Within PBEsol on HSE06 geometries, W replacing Hf in ordered Hf0.5Zr0.5O2 in Pc (polar orthorhombic phase, Hf and Zr in alternate (001) planes, charge 0, spin 1, about C1 symmetry, nucleus: Zr with 7 O at 2.04 to 2.26 Å, 3.44 Å from the atom with the most spin) (remark: hardly checked against measurements for such a metal; the isotropic part lacks core polarization) is found to have an axial ⁹¹Zr hyperfine coupling b (A∥ = a + 2b) of -0.28 MHz. Within HSE06, Rh replacing Zr in m-ZrO2 (charge 0, spin 1/2, about C1 symmetry, nucleus: Zr with 7 O at 2.07 to 2.27 Å, 3.61 Å from the atom with the most spin) (remark: hardly checked against measurements for such a metal; the isotropic part lacks core polarization) is found to have an axial ⁹¹Zr hyperfine coupling b (A∥ = a + 2b) of -1.04 MHz.